| crystal | case | functional | remark | Hubbard U of the defect level, U_eff, with q = -1 as the middle charge state [eV] |
|---|---|---|---|---|
| O vacancy near the interface of nitrided SiO2 on 4H-SiC(11-20) | 2-coordinated site (all Si) in amorphous SiO2, 0.6 Å away from interface 1 | HSE06 | one site in one model; the defect moves or rebonds away from this site; this method missed its lab check | -1.44 |